Simulation summary

Ni (Fm-3m) by SCAN => average DOS within approximately ±0.2 eV of the Fermi level 1.174 states/eV per atom, mean Fermi velocity ⟨v_F⟩ 3.649 10⁵ m/s, spin polarization around the Fermi energy -76.30 %, Hill-averaged shear modulus G_H 122.8 GPa, isotropic Young's modulus in the Voigt–Reuss–Hill (VRH) scheme 317.1 GPa, elastic stiffness constant C11 346.6 GPa; vs expt.: shear modulus 76 GPa (electroformed), Young's modulus 210 GPa (approximate), C11 250 GPa (rounded values)
CsCl-type RuAl, +2.4% [001] uniaxial strain by DFT (LDA) => average DOS within approximately ±0.2 eV of the Fermi level 0.807 states/eV per atom, mean Fermi velocity ⟨v_F⟩ 5.448 10⁵ m/s
MoReTe4 (P-6m2) by DFT-PBE => average DOS within approximately ±0.2 eV of the Fermi level 0.644 states/eV per atom, largest local magnetic moment (spin contribution) 0.053 μB, spin polarization around the Fermi energy 27.83 %
GaAs (P6_3/mmc) by DFT-PBEsol => average DOS within approximately ±0.2 eV of the Fermi level 0.416 states/eV per atom, mean Fermi velocity ⟨v_F⟩ 8.950 10⁵ m/s
TaMoSe4 (P-6m2), -2.25% biaxial strain in the (0001) plane by PBE+D3(BJ) => average DOS within approximately ±0.2 eV of the Fermi level 0.449 states/eV per atom, strain-induced change in total energy 14.87 meV per atom, mean in-plane stress σ_∥ (positive = tensile) -5.191 GPa
Rh (Fm-3m), at 3 GPa by DFT-PBE => average DOS within approximately ±0.2 eV of the Fermi level 1.156 states/eV per atom, mean Fermi velocity ⟨v_F⟩ 6.846 10⁵ m/s
AgAlTe2 (Amm2) by AM05 => average DOS within approximately ±0.2 eV of the Fermi level 0.238 states/eV per atom, mean Fermi velocity ⟨v_F⟩ 9.096 10⁵ m/s
B4C2Sn (R3m) by DFT (LDA) => average DOS within approximately ±0.2 eV of the Fermi level 0.172 states/eV per atom
Pd8PI (P-4), +2% [110] uniaxial strain by DFT (r2SCAN) => average DOS within approximately ±0.2 eV of the Fermi level 0.457 states/eV per atom
Nb4CN3 (Cmmm), under +4.5% shear between [001] and [100] by LAK => average DOS within approximately ±0.2 eV of the Fermi level 0.366 states/eV per atom
ordered Ba0.5Sr0.5RuO3 (Amm2), biaxially strained by +0.5% in the (010) plane by DFT (LDA) => average DOS within approximately ±0.2 eV of the Fermi level 0.610 states/eV per atom
VAlB4 (Pmmm), on the lattice of TaAlB4 by WC => average DOS within approximately ±0.2 eV of the Fermi level 0.384 states/eV per atom
PdSi (P2_13) by revPBE => average DOS within approximately ±0.2 eV of the Fermi level 0.317 states/eV per atom
CaGa2Al2 (Imm2) by DFT-PBE => average DOS within approximately ±0.2 eV of the Fermi level 0.265 states/eV per atom
ordered Ta0.5Nb0.5N (C2/m) by DFT (LDA) => average DOS within approximately ±0.2 eV of the Fermi level 0.361 states/eV per atom
CoMnCS (Pmn2_1) by optB86b-vdW => average DOS within approximately ±0.2 eV of the Fermi level 0.603 states/eV per atom
PtZnSeTe (P4/mmm) by revTPSS => average DOS within approximately ±0.2 eV of the Fermi level 0.308 states/eV per atom, mean Fermi velocity ⟨v_F⟩ 10.26 10⁵ m/s
NbP (P-6m2) by DFT-PBEsol => average DOS within approximately ±0.2 eV of the Fermi level 0.255 states/eV per atom
YGe3 (Cmcm), biaxially strained by -3% in the (001) plane by DFT (r2SCAN) => average DOS within approximately ±0.2 eV of the Fermi level 0.284 states/eV per atom, strain-induced change in total energy 18.71 meV per atom, mean in-plane stress σ_∥ (positive = tensile) -5.089 GPa
VAs2 (P6_222) by revTPSS => average DOS within approximately ±0.2 eV of the Fermi level 0.714 states/eV per atom
C16 Zr2Rh, ε_biax = -2.25% in the (001) plane, all other strains zero by DFT (LDA) => average DOS within approximately ±0.2 eV of the Fermi level 1.280 states/eV per atom
NbPI (P-6m2), +1% biaxial strain in the (0001) plane by PBE+D3(BJ) => average DOS within approximately ±0.2 eV of the Fermi level 1.054 states/eV per atom, strain-induced change in total energy 1.291 meV per atom, mean in-plane stress σ_∥ (positive = tensile) 0.595 GPa
AgBi (P4/mmm) by DFT-PBE => average DOS within approximately ±0.2 eV of the Fermi level 0.385 states/eV per atom, mean Fermi velocity ⟨v_F⟩ 11.64 10⁵ m/s
Ag6InSi (P4/mmm), ε_biax = +1.5% in the (001) plane, all other strains zero by DFT-PBE => average DOS within approximately ±0.2 eV of the Fermi level 0.309 states/eV per atom, strain-induced change in total energy 4.439 meV per atom, mean in-plane stress σ_∥ (positive = tensile) 2.477 GPa